At the DFT-PBE level, HfNiSi [F-43m] (-2.25% (001) biaxial strain, out-of-plane dimension fixed) (remark: doubtful) shows a mean electronic relative permittivity of 19.43 and a long-wavelength refractive index (mean over directions) of 4.408.
According to PBE+D3(BJ), SSeSn [P-3m1] (remark: doubtful) has a mean electronic relative permittivity of 10.31.
According to DFT-r2SCAN, ThHf2O6 [P-31m] has a mean electronic relative permittivity of 4.182, a long-wavelength refractive index (mean over directions) of 2.045 and a birefringence (extraordinary less ordinary index) of -0.105.
At the DFT-PBEsol level, SrTiO3 [Amm2] shows a mean electronic relative permittivity of 6.248 and a long-wavelength refractive index (mean over directions) of 2.500. Experimentally, SrTiO3 (Pm-3m) has a refractive index of 2.409 (single crystal, at 589 nm). Experimentally, SrTiO3 (perovskite, Pm-3m) has an electronic permittivity of 5.2.
At the DFT-PBEsol level, CdMg2O6Zn3 [Cm] (-2.25% uniaxial strain parallel to [001]) (remark: doubtful) shows a mean electronic relative permittivity of 4.483 and a long-wavelength refractive index (mean over directions) of 2.117.
According to DFT-PBEsol, Th2N2Se [I4/mmm] (on the lattice of Th2N2Te) has a mean electronic relative permittivity of 8.745 and a long-wavelength refractive index (mean over directions) of 2.957.
At the PBE+D3(BJ) level, periclase (magnesium oxide) (-1.6% uniaxial strain parallel to [111]) shows a mean electronic relative permittivity of 3.143, a long-wavelength refractive index (mean over directions) of 1.773 and a birefringence (extraordinary less ordinary index) of -0.009. Measurements on unstrained MgO (Fm-3m) find an electronic permittivity of 3.01 (single crystal, two-oscillator Lorentz fit, IR reflectance dispersion analysis). Measurements on unstrained MgO (periclase, Fm-3m) find a refractive index of 1.735 (at 589 nm).
At the DFT-PBE level, hexagonal lanthanum oxide ((11-20)-plane biaxial strain: -4.5%) shows a mean electronic relative permittivity of 4.948 and a long-wavelength refractive index (mean over directions) of 2.224. When unstrained La2O3 (P-3m1) is measured, the electronic permittivity is 4 (refractive index squared) and the refractive index is 2.